DFT results

Formula & Space group & System & Theory & Remark & Result \\
\hline
aluminium & #225 & pair of oxygen interstitials, supercell: 108 sites, separation: 2.34 Å, shared host neighbors: 2, Al neighbors of each O: 4 & RPBE on rescaled r2SCAN geometries & not checked against measurements; takes r2SCAN's k-mesh correction, which is too large for this functional & binding energy (positive for attraction) 0.069 eV \\
copper & #225 & substitutional Al-F pair (both on Cu sites), supercell, N$_{sites}$ = 108 & PBEsol on rescaled r2SCAN geometries & the same calculation in r2SCAN missed its lab check on indium's pairs in Cu and Ag & binding energy of the lowest-energy configuration found (positive = attractive) 0.445 eV \\
single Pt atom on freestanding monolayer 1H-MoSe$_{2}$ with an O_Se substitutional defect in the upper face & - & - & rev-vdW-DF2 on r2SCAN+rVV10 geometries & the same calculation in r2SCAN+rVV10 missed its lab check & −ΔE$_{ads}$ at the most stable site, relative to the free atom 2.97 eV; energy of the transition state for crossing the sheet, with the free atom as zero -0.63 eV; most favorable site energy, adatom on the perfect sheet as reference -0.02 eV; relative energy of the pass-through transition state (zero: adatom on pristine sheet) 2.31 eV \\
one Cr atom on free-standing graphene with a six-atom hole (one ring) & - & - & rev-vdW-DF2 on r2SCAN+rVV10 geometries & the same calculation in r2SCAN+rVV10 missed its lab check & −ΔE$_{ads}$ at the most stable site, relative to the free atom 6.81 eV; most favorable site energy, adatom on the perfect sheet as reference -6.40 eV \\
one Bi atom on free-standing monolayer 1T-HfSe2 with one Se vacancy in the upper face & - & - & RPBE on r2SCAN+rVV10 geometries & the same calculation in r2SCAN+rVV10 missed its lab check; may not be converged & −ΔE$_{ads}$ at the most stable site, relative to the free atom 2.06 eV; energy of the transition state for crossing the sheet, with the free atom as zero 1.82 eV; most favorable site energy, adatom on the perfect sheet as reference -2.05 eV; relative energy of the pass-through transition state (zero: adatom on pristine sheet) 1.83 eV \\
one K atom on free-standing monolayer h-BN with a four-atom hole (one N and its three neighbours) whose 6 rim atoms each carry one H & - & - & RPBE on r2SCAN+rVV10 geometries & the same calculation in r2SCAN+rVV10 missed its lab check & −ΔE$_{ads}$ at the most stable site, relative to the free atom -0.04 eV; energy of the transition state for crossing the sheet, with the free atom as zero 1.74 eV; most favorable site energy, adatom on the perfect sheet as reference -0.04 eV; relative energy of the pass-through transition state (zero: adatom on pristine sheet) 1.67 eV \\
individual Nb atom on a free-standing 1H-MoS$_{2}$ membrane with a single-atom Mo vacancy & - & - & rev-vdW-DF2 on r2SCAN+rVV10 geometries & the same calculation in r2SCAN+rVV10 missed its lab check & −ΔE$_{ads}$ at the most stable site, relative to the free atom 14.74 eV; most favorable site energy, adatom on the perfect sheet as reference -11.77 eV \\
one Mg atom on free-standing graphene with a divacancy whose 4 rim atoms are replaced by N and O in turn & - & - & rev-vdW-DF2 on r2SCAN+rVV10 geometries & the same calculation in r2SCAN+rVV10 missed its lab check & −ΔE$_{ads}$ at the most stable site, relative to the free atom 2.85 eV; most favorable site energy, adatom on the perfect sheet as reference -2.70 eV \\
W adatom on a free-standing 1H-MoS$_{2}$ monolayer containing a single top-layer S vacancy & - & - & r2SCAN+rVV10 & this method missed its lab check; a lower state that displaces an atom of the sheet isn't counted & −ΔE$_{ads}$ at the most stable site, relative to the free atom 4.70 eV; adsorption energy at the most stable site relative to bulk W, negative if more stable than the bulk 3.66 eV; most favorable site energy, adatom on the perfect sheet as reference -2.77 eV \\
W/1T-HfSe$_{2}$ monolayer with one upper-face Se monovacancy (one W atom, no substrate) & - & - & RPBE on r2SCAN+rVV10 geometries & the same calculation in r2SCAN+rVV10 missed its lab check & −ΔE$_{ads}$ at the most stable site, relative to the free atom 4.16 eV; most favorable site energy, adatom on the perfect sheet as reference -0.32 eV \\
one Sb atom on a freestanding ML h-BN membrane with a tetra-vacancy (N site and its three nearest-neighbour sites empty) & - & - & HSE06+rVV10 on r2SCAN+rVV10 geometries & the same calculation in r2SCAN+rVV10 missed its lab check & −ΔE$_{ads}$ at the most stable site, relative to the free atom 6.96 eV; most favorable site energy, adatom on the perfect sheet as reference -6.79 eV \\
isolated Rh atom on suspended defect-free single-layer 2H-MoS$_{2}$, strained 4% biaxially in tension & - & - & RPBE on r2SCAN+rVV10 geometries & the same calculation in r2SCAN+rVV10 missed its lab check & −ΔE$_{ads}$ at the most stable site, relative to the free atom 2.61 eV; energy of the transition state for crossing the sheet, with the free atom as zero -0.32 eV \\